Calculated properties

| Formula | Space group | Method | n⊥c (λ = 589 nm) | nc(589 nm) |
|---|---|---|---|---|
| F₆GaRh | No. 148 | r²SCAN shifted to the HSE06 gap | 1.67 | 1.69 |